DFT results

Ga4TeSeS2, sheet, +1.5% uniaxial strain along a shortest lattice vector
functional: GGA-PBEsol
in-plane lateral strain: -0.375 %

WReSeS₃, isolated sheet, uniaxial strain of -1% parallel to the shortest primitive vector
functional: r²SCAN
in-plane lateral strain: 0.235 %

Sb$_{3}$ScSe$_{4}$Te$_{2}$, 2D sheet, uniaxially strained in-plane by +3%, normal to a shortest lattice vector
functional: r²SCAN
in-plane lateral strain: -0.523 %

MoS$_{3}$SeW, 2D sheet, uniaxially strained in-plane by +2%, normal to a shortest lattice vector
functional: HSE
in-plane lateral strain: -0.425 %

ordered In$_{0.75}$Ga$_{0.25}$Te, 2D sheet, uniaxially strained by -0.75% along a shortest lattice vector
functional: r²SCAN
in-plane lateral strain: 0.188 %

Nb2S3Te, sheet, +1.6% uniaxial strain along a shortest lattice vector
functional: r²SCAN
in-plane lateral strain: -0.474 %